1. BaCaTiZrO<sub>6</sub> (F-43m): r2SCAN (remark: doubtful) hole mass (harmonic mean over directions) 1.245 m_e
2. GaBP2 (R3m), -1% uniaxial strain along [0001]: PBEsol lowest optical phonon at the zone centre (negative if imaginary) 120.7 cm⁻¹
3. phenacite-type Ge<sub>3</sub>N<sub>4</sub>, +1.5% uniaxial deformation along [1-100]: PET-OMAD-S (machine-learned potential) energy relative to the unstrained cell 1.771 meV/atom, uniaxial stress, positive in tension 3.131 GPa
4. Ga<sub>2</sub>BAs<sub>3</sub> (Imm2), -1% (010) biaxial strain: MACE-MPA-0 (machine-learned potential) lowest optical phonon at the zone centre (negative if imaginary) 80.00 cm⁻¹
5. KLiZnS<sub>2</sub> (I-4m2): PBEsol lowest optical phonon at the zone centre (negative if imaginary) 81.83 cm⁻¹, mean electronic relative permittivity 4.552, long-wavelength refractive index (mean over directions) 2.134, birefringence (extraordinary less ordinary index) -0.169
6. TaRuCoAl (P4mm): PET-OMat-S (machine-learned potential) volume 14 Å³/atom
7. WO<sub>2</sub>Cl<sub>2</sub> (Pmc2<sub>1</sub>), -3% uniaxial deformation along [100]: rev-vdW-DF2 lattice constant a 7.762 Å, lattice constant b 3.873 Å, lattice constant c 7.675 Å, density 4.127 g/cm³, mean distance to the nearest neighbour 1.993 Å, shortest distance from W to its first shell of neighbours 1.784 Å; vs measured: unstrained WO2Cl2 (phase not stated): density = 4.67 g/cm³
8. Ta<sub>4</sub>NbC<sub>5</sub> (R-3m), -3% uniaxial deformation along [0001]: PBE mean transverse strain 0.844 %
9. Zr<sub>3</sub>Ni<sub>2</sub>Si<sub>3</sub> (Cmcm): PBE lattice constant a 3.864 Å, lattice constant b 9.967 Å, lattice constant c 13.05 Å
10. InGaSc<sub>2</sub>N<sub>4</sub> (P-42m): PBE volume 14 Å³/atom
11. Ta<sub>3</sub>TiC<sub>4</sub> (Pm-3m): PET-OMat-S (machine-learned potential) formation energy -0.7 eV/atom
12. Na<sub>4</sub>Au<sub>2</sub>CTe (Amm2), with the lattice vectors of Na<sub>4</sub>Au<sub>2</sub>CSe: PW91 (remark: doubtful) density of states within about 0.2 eV of the Fermi level 0.059 states/eV per atom
13. Mo<sub>2</sub>SSe<sub>3</sub>, nanosheet, +1% uniaxial strain along the shortest lattice vector: HSE06 (remark: doubtful) ionization energy 5.7 eV
14. VFe7B4 (Cmm2): PBEsol (remark: doubtful) net magnetic moment 0.7 μB/atom
15. Cs<sub>2</sub>CdSe<sub>2</sub>O<sub>6</sub> (R-3m), +0.75% (10-10) biaxial strain: HSE06@PBE theoretical band gap 5.6 eV
16. NbSiC<sub>2</sub> (R3m): PET-OMat-S (machine-learned potential) shear modulus (Hill average) 79.20 GPa, Young's modulus (Hill average) 207.8 GPa, elastic constant C11 326.3 GPa, elastic constant C12 108.7 GPa, elastic constant C13 101.1 GPa, elastic constant C33 383.3 GPa